{"formula": "hydroxylated α-cristobalite SiO2(101) (single silanols, 4.9 OH/nm²)", "case": "band of the Si-O stretch of O bonded to Ga and Si (one mode per cell) at the reacting site after the step O-SiMe3* + GaMe3 → O-GaMe2* + SiMe4 (earlier: SiMe3(NMe2) binds at O-H and loses NMe2 as HNMe2), computational cell 1.6 nm² in area", "xc": "rev-vdW-DF2", "remark": "the product may have lower forms", "d_avg of the bonds involved in the stretching mode [Å]": 1.612}